Crystal & Functional & Remark & ΔE(hcp − fcc) [eV] \\
\hline
Ti/Ru(0001) (single adatom) & r2SCAN+rVV10 & the program warned about an electronic state & -0.386 \\